Computed values

tetragonal AlMg₃Sr₄ [P4/mmm], neutral Sr monovacancy (VSr) (8-fold site), 32-atom cell, chemical potentials of the pure elements | PBEsol | formation enthalpy: 1.4 eV
ScGe3 [Cmcm], neutral B interstitial, 32-atom cell, Sc-rich | r2SCAN | formation enthalpy: 1.4 eV
orthorhombic WTi₃Si₈ [C222], neutral Si monovacancy (VSi) (next to 9 Si, 4 Ti and 1 W), 24-atom cell, chemical potentials of the pure elements | r2SCAN | formation enthalpy: 1.9 eV
trigonal Sr₃P₂ [P3̄m1], neutral H at an interstitial site (Hᵢ), 30-atom host supercell, P-rich regime | PBEsol | formation enthalpy: 0.6 eV
Zr2NiAsP [P63/mmc], neutral P-on-As antisite, 30-atom cell, from the pure elements | r2SCAN | formation enthalpy: -0.6 eV
cubic AlPdV₆ [Pm3̄], neutral Pd monovacancy (v_Pd), 32-atom cell, chemical potentials of the pure elements | HSE06 (remark: doubtful: it includes the strain energy of another functional's geometry) | formation enthalpy: 4.3 eV
tetragonal InAu₂Ti₃ [P4/mmm], neutral In interstitial (Inᵢ), 24-atom cell, chemical potentials of the pure elements | r2SCAN (remark: doubtful: two programs disagree under PBEsol) | formation enthalpy: 3.6 eV
hexagonal ZnCuLa₂Si₂ [P6̄m2], neutral Si monovacancy (VSi) (next to 3 Zn), 24-atom cell, chemical potentials of the pure elements | AM05 (remark: doubtful: it includes the strain energy of another functional's geometry) | formation enthalpy: 2.5 eV
trigonal ordered Ga₀.₅Al₀.₅Te₀.₂₅Se₀.₇₅ [P3m1], neutral Se monovacancy (VSe) (site 2 of 6), 48-atom cell, chemical potentials of the pure elements | PET-OMat-S+D3(BJ) (machine-learned potential) | formation enthalpy: 3.0 eV
rhombohedral AlZn₂Au₄Sc [R3̄m], neutral Sc monovacancy (VSc), 32-atom cell, chemical potentials of the pure elements | SOGGA (remark: doubtful: it includes the strain energy of another functional's geometry) | formation enthalpy: 3.0 eV
Rh3Cu [P-6m2], neutral Rh-on-Cu antisite, 36-atom cell, Cu-rich | r2SCAN+SOC (remark: doubtful: it includes the strain energy of another functional's geometry) | formation enthalpy: -0.1 eV
orthorhombic AuYLaSi₃ [Fmmm], neutral Y monovacancy (VY), 24-atom cell, chemical potentials of the pure elements | r2SCAN | formation enthalpy: 3.8 eV
cubic Cu₇Ir [Fm3̄m], neutral Ir monovacancy (VIr), 32-atom host supercell, Cu-rich regime | r2SCAN+SOC (remark: doubtful: it includes the strain energy of another functional's geometry) | formation enthalpy: 1.9 eV
cubic Ru₇Hf₄Ge₆ [Im3̄m], neutral Ru-on-Hf antisite defect (RuHf), 34-atom cell, chemical potentials of the pure elements | r2SCAN+SOC (remark: doubtful: it includes the strain energy of another functional's geometry) | formation enthalpy: 4.0 eV
tetragonal Pt₂MnSc [P4/mmm], neutral Mn-on-Sc antisite defect (MnSc), 32-atom cell, chemical potentials of the pure elements | r2SCAN | formation enthalpy: 1.4 eV
monoclinic ordered CdSe₀.₅Te₀.₅ [Pm], neutral Te monovacancy (VTe) (site 1 of 3), 24-atom cell, chemical potentials of the pure elements | MACE-MPA-0 (machine-learned potential) | formation enthalpy: 2.4 eV